Computed values

According to r²SCAN, MnTiO4 (space group Cmmm) (remark: without LO-TO splitting) has a highest Γ-point phonon frequency of 805 1/cm.
At the r2SCANh level, BaAu2SiTe4 (space group I222) shows a theoretical band gap of 1.05 eV.
At the Boltzmann equation in PET-OMat, on a structure that the potential relaxed and DFT didn't level, NiSnGe2O7 (space group No. 1) (temperature: 300) shows a wave-like tunneling fraction of κL at 300 K from the Boltzmann transport equation with a machine learning potential of 7.00 %, a MLIP-BTE ratio of four-phonon to total scattering for heat-conducting modes at T = 300 K of 10.0 %, a κ-weighted median phonon MFP (MLIP, BTE, 300 K) of 28.4 nm, an aa component of the lattice thermal conductivity tensor at 300 K (phonon Boltzmann equation, ML interatomic potential) of 3.75 W m⁻¹ K⁻¹, a lattice contribution to the thermal conductivity along b at 300 K (Boltzmann transport, ML interatomic potential) of 4.62 W m⁻¹ K⁻¹ and a lattice thermal conductivity along the c axis at 300 K (BTE, MLIP) of 4.52 W m⁻¹ K⁻¹.
At the r2SCAN+rVV10 level, the (1 0 0) surface plane of WSe2 (space group No. 12) shows an E_vac − EF of 5.23 eV. As measured, WSe2 (P63/mmc) has a work function of 4.4 eV (approximate).
According to r²SCAN, NdGd3Ge4O14 (space group R-3m) has a G of 114 GPa and an E-modulus of 289 GPa.
At the r2SCAN's bands fitted to HSE06's (with spin-orbit coupling) level, MgCdSe4 (space group No. 14) (temperature: 600, bands: hse06, carriers: holes, doping: 19) shows an electronic band gap used (HSE06 hybrid functional, spin-orbit effects included) of 1.81 eV.
According to r2SCAN+rVV10, MgBeSe2 (space group P-4m2) has a G of 28 GPa and an E-modulus of 74 GPa.
At the r2SCAN with the gap of G0W0 from r2SCAN, with independent particles level, GaAlSe2Br2 (space group No. 6) (gap: G0W0, wavelength: 193, period: 100, width: 30, height: 150) shows a film n at 193 nm of 2.63 and an Im(ñ) of the film at 193 nm of 0.66.